DFT (LDA) predicts that (Mg, Ti) co-doped layered hexagonal GaN with 25% Mg and 25% Ti on the cation sites, layers held flat (zero stress, one Ga₂₄Mg₁₂Ti₁₂N₄₈ special quasirandom structure (SQS)) (remark: not checked against measurements) has a relative energy (wurtzite phase = 0) of 123.3 meV per formula unit. transition-state theory on optB88-vdW//r²SCAN+rVV10 gives the reaction Ru(dmbd)(CO)3 → Ru(dmbd)(CO)2* + CO (Ru(dmbd)(CO)3 = tricarbonyl(2,3-dimethylbutadiene)ruthenium) at a full inhibitor layer of acetic acid (bound by AcOH + NH2* → C2H3O2* + NH3; 4.3 per nm²) on amorphous Si₃N₄, surface groups: 4.3 NH₂/nm² + 4.3 NH/nm² (10 Pa gas pressure, 1.16 nm² cell) (remark: not checked against measurements; a spectator ligand has slipped on or left its metal; its edge-sharing tetrahedra may be unusually reactive; one patch of a glass that a learned potential made; the slab has a lower form; with estimated vibrations) a log10(net TOF / s⁻¹) at 150 °C, without competing reactions of -21.3, a log10(net TOF / s⁻¹) at 250 °C, without competing reactions of -17.3 and a log10(net TOF / s⁻¹) at 350 °C, without competing reactions of -14.6. DFT-r2SCAN predicts that polar orthorhombic (Pca21) HfO₂ with Tm on 12.5% of the cation sites and compensating vacancies on 3.12% of the O sites (σ = 0, Hf₂₈Tm₄O₆₂ SQS (one configuration), monodomain, direction 1 = longest axis, direction 3 = +P defined from the fluorite structure) (remark: not checked against measurements) has an elastic stiffness C11 of 345 GPa, an elastic stiffness C22 of 387 GPa, an elastic stiffness C33 of 393 GPa, an elastic stiffness C23 of 132 GPa, an elastic stiffness C13 of 111 GPa and an elastic stiffness C12 of 142 GPa. PBEsol on HSE06 geometries gives a Si dangling bond (backed by three Si) (charge +1; 1.0 Å into the Si from the Si/SiO2 interface at the channel's upper face; nearest its centre are Si at 0.0 Å, Si at 2.3 Å and Si at 2.3 Å) in a stack of HfO₂/SiO₂ doped with Al on (001)-oriented Si (remark: atoms' shifts narrowly missed their lab check; one small model of the interface) a defect-induced initial-state O 1s binding-energy shift for one atom 4.1 Å from the defect center (lower-valued of 2 site types at that distance) of 0.09 eV, an initial-state O 1s BE shift due to the defect for the atom with the higher of 2 distinct values 4.1 Å from its center of 0.32 eV and an initial-state O 1s XPS shift produced by the defect at a single atomic site 4.2 Å from its center of 0.30 eV.